Crystal, Symmetry, System, Functional, Remark, Result
"Mg and Zr co-doped wurtzite GaN (8.33% and 8.33% of cation sites, respectively)", -, "(0001) film at 0% biaxial strain, one quasi-random Ga40Mg4Zr4N48 cell", r2SCAN+rVV10, not checked against measurements, electromechanical coupling kt² 4.3 %
180°-twisted PtS2 bilayer with AbC AcB stacking, -, "sites lettered from the bottom, anions in capitals", HSE06 on r2SCAN+rVV10 geometries, not checked against measurements, valence band maximum relative to the vacuum above (at 0.25 of the way from Γ to K) -6.433 eV; share of the valence band maximum on layer 1 from the bottom 53 %; share of the valence band maximum on layer 2 from the bottom 47 %; conduction band minimum relative to the vacuum above (at 0.50 of the way from Γ to M) -4.488 eV; share of the conduction band minimum on layer 1 from the bottom 42 %; share of the conduction band minimum on layer 2 from the bottom 58 %
bare Mo(110), -, "reaction Mo(MeCp)(CO)2(NO) → O* + C8H7MoNO2* (Mo(MeCp)(CO)2(NO) = dicarbonyl(methylcyclopentadienyl)(nitrosyl)molybdenum) at a full inhibitor layer of bis(dimethylamino)dimethylsilane (bound by SiMe2(NMe2)2 → SiC6H17N2* + ½ H2; 2.0 per nm²), 1.54 nm² cell, gas at 10 Pa", transition-state theory on optB88-vdW//r2SCAN+rVV10, "not checked against measurements; from a constrained structure, not a true saddle; the inhibitors move aside, over an unknown barrier; the top may be a constrained point on the way into the layer; with estimated vibrations", Arrhenius activation energy of the reaction from the adsorbed state (250 °C) 0.47 eV; log10 of the rate constant of the reaction from the adsorbed state in s⁻¹ (250 °C) 7.5; log10 of the reaction probability per collision (250 °C) -3.2
clean α-Al2O3(0001) slab, -, "Ti atom (bonded to 4 O, and to 3 O of the surface) of intact adsorbed Ti(OiPr)4, coverage 0.73 per nm²", r2SCAN+rVV10, -, shortest bond length Ti-O 1.81 Å; longest bond length Ti-O 2.11 Å; shortest bond length Ti-O (to the surface) 2.16 Å; longest bond length Ti-O (to the surface) 2.31 Å; height above the adsorbate-free surface's top heavy atom 1.7 Å
gas-phase reaction SiMe2(OMe)2 + NH3 → SiMe(NH2)(OMe)2 + CH4, -, -, CCSD(T)//PBE0-D3(BJ), not checked against measurements; the barrier from the reactants' complex may be much higher, "activation enthalpy at 298 K (one step, from separated reactants) 206.7 kJ/mol"
Mo3Si, Pm-3n, Ni on Si's site, PBEsol, not checked against measurements, "formation energy relative to that of Ni's most stable site (extreme Mo-rich limit, where a native defect costs no energy) 0.00 eV; formation energy relative to that of Ni's most stable site (extreme Si-rich limit, where a native defect costs no energy) 1.18 eV; formation energy relative to that of Ni's most stable site (chemical potentials midway between their two extremes) 0.00 eV"
free-standing (110) slab of polar orthorhombic (Pca21) HfO2 with 7 cation layers, -, "polar axis c, bare", HSE06 on r2SCAN+rVV10 geometries, not checked against measurements, surface energy (mean of both faces) 1.75 J/m²; energy relative to the bulk monoclinic (P21/c) phase 640.7 meV per cation; energy of the crystal that it was cut from relative to the bulk monoclinic (P21/c) phase 72.4 meV per cation; magnitude of the difference between its faces' vacuum levels 0.13 eV
beta-Si3N4, P63/m, "O on N's site next to P on Si's site, charge -1, spin 1/2, on the N site with 3 Si at a mean 1.73 Å, about C1 symmetry, nucleus: Si with 4 N at 1.73 to 1.75 Å, 2.88 Å from the atom with the most spin", DD-PBE0 on HSE06 geometries, this charge is never the stable one, net spin on the atom (in its Voronoi cell) 0.016 electrons
"loss of one H atom from adsorbed CH3CH(CH3)CH3 to the Al/Ni-terminated NiAl(110) surface, leaving CH3CH(CH2)CH3* and H*", -, -, RPBE//rev-vdW-DF2, not checked against measurements, reaction energy (each species adsorbed separately) 1.06 eV
the gas-phase dissociation Pd(PF3)⁻ → Pd⁻ + PF3, -, -, ωB97M-V//ωB97X-D3(BJ), not checked against measurements, dissociation energy at 0 K 2.02 eV
dissociation of adsorbed HN(CH3)2 into N(CH3)2* and H* on Al-terminated RuAl(100), -, -, harmonic transition-state theory on optB88-vdW//rev-vdW-DF2, the same calculation in rev-vdW-DF2 missed its lab check on barriers, "log10 of the forward rate constant in s⁻¹ (200 °C) 5.0; log10 of the forward rate constant in s⁻¹ (300 °C) 6.5; log10 of the forward rate constant in s⁻¹ (400 °C) 7.5; log10 of the backward rate constant in s⁻¹ (300 °C, per site at unit coverages) 3.4; log10 of the reaction probability per collision from the gas (300 °C) -1.0"
monoclinic (P21/c) HfO2 with Ti on 12.5% of the cation sites, -, "clamped to the polar phase's (001) plane at +2% biaxial strain, in its own lowest orientation, one quasi-random Hf28Ti4O64 cell", LDA, not checked against measurements, shortest edge of the pseudocubic cell 5.036 Å; middle edge of the pseudocubic cell 5.036 Å; longest edge of the pseudocubic cell 5.259 Å
polar o-ZrO2 with 3.12% of the cations replaced by Mg and 1.56% of the O sites left vacant as compensation, -, "(111) film at +2% biaxial strain, one quasi-random Zr31MgO63 cell", r2SCAN+rVV10, -, effective coordination number of Mg 5.3; mean bond length of Mg 2.117 Å; effective coordination number of Zr 6.5; mean bond length of Zr 2.150 Å; effective coordination number of O 3.3; mean bond length of O 2.150 Å
reaction Ir(CH3CH(CH2)CH3)(CO)3* → Ir(CH3C(CH2)CH3)(CO)3* + H* on Al/Ir-terminated IrAl(110), -, -, rev-vdW-DF2, this method puts whole depositions too far uphill, reaction energy (each species adsorbed separately) -0.18 eV
α-Ti, P63/mmc, r2SCAN structure, r2SCAN + Boltzmann transport with a constant relaxation time, this method missed its lab check on Hall coefficients for a constant mean free path; the lattice has imaginary phonons at 295 K in one or more functionals, ordinary weak-field Hall coefficient at 295 K (negative if electron-like) (field along a) -1.35 ×10⁻¹⁰ m³/C; ordinary weak-field Hall coefficient at 295 K (negative if electron-like) (field along c) 1.05 ×10⁻¹⁰ m³/C; ordinary weak-field Hall coefficient at 295 K (negative if electron-like) (averaged over directions) -0.549 ×10⁻¹⁰ m³/C
wurtzite GaN doped with 33.3% Yb on the cation sites, -, "stress-free, one quasi-random Ga32Yb16N48 cell", LDA, not checked against measurements, electromechanical coupling kt² 12.0 %